{"compound": "MgGa2", "space_group": "I4/mmm, No. 139", "method": "r²SCAN-L", "density of states within about 0.4 eV of the Fermi level [states/eV per atom]": 0.389}
{"compound": "rock salt ScS", "space_group": "Fm-3m, No. 225", "system": "As on the Sc site (As_Sc), 1 in 16", "method": "r²SCAN+SOC", "density of states within about 0.4 eV of the Fermi level [states/eV per atom]": 0.630}
{"compound": "ordered SnS0.5Se0.5Te", "space_group": "C2/m, No. 12", "system": "neutral Se-on-Sn antisite defect (Se_Sn) (next to 2 S, 2 Se and 2 Te), 36-atom cell", "method": "HSE06 hybrid DFT", "density of states within about 0.4 eV of the Fermi level [states/eV per atom]": 0.149}
{"compound": "Ta2Nb5Rh", "space_group": "I4/mmm, No. 139", "system": "neutral vacant Ta site (Vac_Ta), 32-atom cell", "method": "HSE06 hybrid DFT", "density of states within about 0.4 eV of the Fermi level [states/eV per atom]": 0.711}
{"compound": "Zr3InC", "space_group": "Cmcm, No. 63", "method": "r²SCAN+SOC", "density of states within about 0.4 eV of the Fermi level [states/eV per atom]": 0.599}
{"compound": "YAu2Ga2", "space_group": "I4/mmm", "system": "neutral Y-on-Ga antisite, 25-atom cell", "method": "r2SCAN meta-GGA", "density of states within about 0.4 eV of the Fermi level [states/eV per atom]": 0.405}
{"compound": "Cu2Ni3Ge2", "space_group": "R-3m, No. 166", "system": "neutral vacant Cu site (Vac_Cu), 28-atom cell", "method": "r2SCAN meta-GGA", "density of states within about 0.4 eV of the Fermi level [states/eV per atom]": 0.485}
{"compound": "Ca2ZrPd9", "space_group": "P4/mmm, No. 123", "system": "neutral Zr interstitial (Zr_i), 24-atom cell", "method": "TM", "remark": "doubtful: the cell, or its vacuum, may be too small for this result", "density of states within about 0.4 eV of the Fermi level [states/eV per atom]": 0.440}
{"compound": "β-MgAgSb", "method": "WC", "density of states within about 0.4 eV of the Fermi level [states/eV per atom]": 0.175}
{"compound": "Ni5AsTe2", "space_group": "Fmmm, No. 69", "method": "r²SCAN+D3(BJ)", "density of states within about 0.4 eV of the Fermi level [states/eV per atom]": 0.692}
{"compound": "Hf5Co2Pt", "space_group": "Fmmm, No. 69", "system": "Ag on the Pt site (Ag_Pt), 1 in 4", "method": "r2SCAN meta-GGA", "density of states within about 0.4 eV of the Fermi level [states/eV per atom]": 0.855}
{"compound": "La2Pt5Zn5", "space_group": "Pmmm", "system": "neutral Pt vacancy (next to 4 Pt and 4 Zn), 24-atom cell", "method": "MGGAC", "density of states within about 0.4 eV of the Fermi level [states/eV per atom]": 0.448}
{"compound": "Hf2Zr2C3", "space_group": "P-1", "method": "AM05", "density of states within about 0.4 eV of the Fermi level [states/eV per atom]": 0.341}
{"compound": "YRhPdIn", "space_group": "F-43m, No. 216", "system": "Ir on the Rh site (Ir_Rh), 1 in 8", "method": "r2SCAN meta-GGA", "density of states within about 0.4 eV of the Fermi level [states/eV per atom]": 0.577}
{"compound": "CaLaPd5As2", "space_group": "P4/mmm, No. 123", "system": "neutral As interstitial (As_i), 36-atom cell", "method": "r2SCAN meta-GGA", "density of states within about 0.4 eV of the Fermi level [states/eV per atom]": 0.362}
{"compound": "ScMn3Rh3P4", "space_group": "P-6m2, No. 187", "method": "r2SCAN meta-GGA", "density of states within about 0.4 eV of the Fermi level [states/eV per atom]": 0.504, "spin polarisation near the Fermi level [%]": -14.74, "largest spin moment on one atom [μB]": 2.417}
{"compound": "Ca2MgAu3Al4", "space_group": "C222, No. 21", "system": "In on the Al site (In_Al) (site 1 of 3), 1 in 12", "method": "vdW-DF-cx", "density of states within about 0.4 eV of the Fermi level [states/eV per atom]": 0.494}
{"compound": "LaFeSi2", "space_group": "P21/m, No. 11", "method": "HISS", "density of states within about 0.4 eV of the Fermi level [states/eV per atom]": 0.337}
{"compound": "UFe2P2", "space_group": "I4/mmm, No. 139", "system": "Nb on the U site (Nb_U), 1 in 5", "method": "DFT (PBEsol)", "density of states within about 0.4 eV of the Fermi level [states/eV per atom]": 1.288, "net spin moment of the cell [μB]": 0.007, "largest spin moment on one atom [μB]": 0.001}
{"compound": "Lu5Sn3O", "space_group": "Fmmm", "method": "r2SCAN meta-GGA", "density of states within about 0.4 eV of the Fermi level [states/eV per atom]": 0.537}
{"compound": "Ge2Se3", "space_group": "R-3m", "system": "P substituting for Se (6-fold site), 1 in 21", "method": "DFT-LDA", "density of states within about 0.4 eV of the Fermi level [states/eV per atom]": 0.418}
{"compound": "ScRuGa3", "space_group": "Pm-3m", "system": "Sn substituting for Ga (14-fold site), 1 in 18", "method": "DFT-LDA", "density of states within about 0.4 eV of the Fermi level [states/eV per atom]": 0.367}
{"compound": "Hf5Te8", "space_group": "C2/m, No. 12", "system": "neutral vacant Hf site (Vac_Hf) (site 1 of 3), 26-atom cell", "method": "OFR2", "density of states within about 0.4 eV of the Fermi level [states/eV per atom]": 0.388}
{"compound": "Mg14AlSn", "space_group": "Amm2, No. 38", "system": "neutral interstitial Ar atom (Ar_i), 32-atom cell", "method": "r²SCAN-L", "density of states within about 0.4 eV of the Fermi level [states/eV per atom]": 0.382}
{"compound": "MgLaPtGe2", "space_group": "I-4m2, No. 119", "system": "neutral La-on-Mg antisite defect (La_Mg), 25-atom cell", "method": "r²SCAN+SOC", "density of states within about 0.4 eV of the Fermi level [states/eV per atom]": 0.281}
{"compound": "CaAg4Al8Si", "space_group": "P4mm, No. 99", "system": "neutral Si-on-Ag antisite defect (Si_Ag) (site 2 of 4), 28-atom cell", "method": "HSE06 hybrid DFT", "density of states within about 0.4 eV of the Fermi level [states/eV per atom]": 0.240}
{"compound": "Cu2C3S3", "space_group": "P-1, No. 2", "system": "Pb on the S site (Pb_S) (site 1 of 3), 1 in 12", "method": "N12", "density of states within about 0.4 eV of the Fermi level [states/eV per atom]": 0.202}
{"compound": "Ti2IrRhNi2Al2", "space_group": "P-4m2, No. 115", "method": "r2SCAN meta-GGA", "density of states within about 0.4 eV of the Fermi level [states/eV per atom]": 0.758}
{"compound": "Ni3CuAl2", "space_group": "P4/mmm, No. 123", "method": "r2SCAN meta-GGA", "remark": "doubtful: the average over energy may be far from the value at the Fermi level itself, and can even change the other way", "density of states within about 0.4 eV of the Fermi level [states/eV per atom]": 0.452}
{"compound": "MoAl4", "space_group": "Cm, No. 8", "system": "Cd on the Mo site (Cd_Mo) (10-fold site), 1 in 6", "method": "HSE06 hybrid DFT", "density of states within about 0.4 eV of the Fermi level [states/eV per atom]": 0.217}
{"compound": "MnP-type PdSi", "system": "Ga on the Pd site (Ga_Pd), 1 in 16", "method": "r2SCAN meta-GGA", "density of states within about 0.4 eV of the Fermi level [states/eV per atom]": 0.297}
{"compound": "CaRu2BGe2", "space_group": "P4/mmm, No. 123", "method": "WC", "density of states within about 0.4 eV of the Fermi level [states/eV per atom]": 0.375}